r²SCAN predicts that Co3Mg2P (space group R-3m, #166) has an interband ε2 (0.5 eV) of 36, an interband ε2 (0.75 eV) of 27, an interband ε2 (1 eV) of 42, an interband ε2 (1.25 eV) of 48, an interband ε2 (1.5 eV) of 35 and an interband ε2 (2 eV) of 22. r²SCAN gives Ca2Ir5Si4 (space group Fmmm) a states at the Fermi level per eV per atom of its element (Ca 3d) of 0.31, a states at the Fermi level per eV per atom of its element (Ir 5d) of 0.34 and a states at the Fermi level per eV per atom of its element (Si 3p) of 0.25. r²SCAN predicts that CoHf6Si2 (space group P-62m, #189) has an electrons per atom (filled shells, Hf 5d) of 3.1, a band centre from the Fermi level (filled shells, Hf 5d) of -1.84 eV, an electrons per atom (filled shells, Co 3d) of 7.9, a band centre from the Fermi level (filled shells, Co 3d) of -2.08 eV, an electrons per atom (filled shells, Si 3p) of 3.0 and a band centre from the Fermi level (filled shells, Si 3p) of -2.90 eV. r2SCAN+rVV10 gives C21H12ClN3O (space group P-1) a hole mass (at 2° from a) of 7.9 m_e and a hole mass (at 16° from the normal to the ab plane) of 40 m_e. r²SCAN predicts that AuCu6Pd5 (space group Cmmm, #65) (remark: metallic, and in good metals electrons carry most of the heat) has a bulk over shear modulus of 3.35, a longitudinal sound speed of 4.58 km/s, a transverse sound speed of 2.12 km/s, a mean sound speed of 2.39 km/s, a Debye temperature of 299 K and a minimum lattice thermal conductivity of 0.87 W/(m K). r2SCAN+rVV10 predicts that C11H9Cl2N3O5 (space group P-1) has a nearest neighbours (H–N) of 1.02 Å, a nearest neighbours (C–H) of 1.08 Å, a nearest neighbours (O–N) of 1.22 Å, a nearest neighbours (C–N) of 1.32 Å, a nearest neighbours (C–O) of 1.35 Å and a nearest neighbours (C–C) of 1.38 Å. r²SCAN gives LaNiSi (space group I41md) a permittivity at 633 nm (ε1) of -3.4 and a permittivity at 633 nm (ε2) of 17. r²SCAN predicts that GaCo4Y4 (space group C2/m, #12) has a bulk modulus of 79 GPa.